DFT results

Calculations on a gallium substitutional on niobium (site 3 of 3) in BaNb$_{7}$O$_{9}$ (P4/mmm) (1-in-14 replacement) with PBEsol+DMFT yield a largest paramagnetic-state d-shell local moment at long times of 0.115 μ_B and an instantaneous d-shell moment (maximum over sites) of 1.580 μ_B. Calculations on Li2MgCoF6 (R3) with r²SCAN yield an elastic constant C$_{44}$ of 43.69 GPa, a largest single-site spin moment (m$_{max}$) of 2.691 μ_B, a ν$_{H}$ of 0.281, a polycrystalline longitudinal sound velocity of 6.300 km s⁻¹, a v$_{t}$ (polycrystal) of 3.479 km s⁻¹ and a θ$_{D}$ from elastic constants of 534.3 K. With r²SCAN, we obtain for a neutral zinc vacancy defect (site 1 of 2) in PtCu$_{3}$Zn$_{4}$ (Pmma) (32 atoms per supercell) an average nearest-neighbor outward relaxation at the defect site of -0.033 angstrom and a largest atomic shift in the host crystal of 0.068 angstrom. Calculations on a (010) slab of AuAg$_{4}$Al (Cmmm) (film thickness 18.8 Å) with r²SCAN+SOC (remark: doubtful: the k-mesh, or the interpolation on it, may be too coarse) yield a work function of 4.33 eV. With PET-OMat-S (machine-learned potential), we obtain for MoPd$_{12}$ (Im-3) an incompressibility of 154 GPa. Calculations on a (110) slab of FeB-type zirconium monosilicide (film thickness 5.0 Å) with HSE (remark: doubtful: it includes the strain energy of another functional's geometry) yield a surface energy of 1.97 J m-2. With GGA-PBEsol, we obtain for Sc$_{4}$SnC$_{2}$Se (P-6m2) a lowest q = 0 optical phonon frequency ν$_{opt}$ (minus sign if imaginary) of 69.39 cm-1. With r²SCAN, we obtain for a neutral Ti-on-Mo antisite (site 1 of 4) in TiNbMo6 (Amm2) (32-atom cell) an average nearest-neighbor outward relaxation at the defect site of 0.020 angstrom and a largest atomic shift in the host crystal of 0.028 angstrom. Calculations on a cadmium substitutional on indium (8-fold site) in La$_{3}$Zn$_{8}$In$_{3}$ (C2/m) (1-in-6 replacement) with rev-vdW-DF2 (remark: doubtful: it includes the strain energy of another functional's geometry) yield a ΔE$_{sub}$ of 0.13 eV. With HSE, we obtain for a (110) slab of ordered W$_{0.625}$Mo$_{0.375}$ (P4/mmm) (film thickness 4.4 Å) (remark: doubtful) an electronic density of states near the Fermi level (within about 0.2 eV) of 0.574 states/eV per atom. With MACE-MPA-0 (machine-learned potential), we obtain for Ba6ZnHg2In3 (Immm) a formation energy from the elements of -0.41 eV per atom. With GGA-PBEsol, we obtain for LaAgS$_{2}$O$_{8}$ (P-3m1) a strong-absorption edge at α = 10 × 10⁴ cm⁻¹ of 5.287 eV, a power reflection coefficient at 589 nm of 8.558 %, a n at 589 nm of 1.827, an extinction coefficient k at 589 nm of 0.000, a n at 193 nm of 2.284 and an extinction coefficient k at 193 nm of 0.407.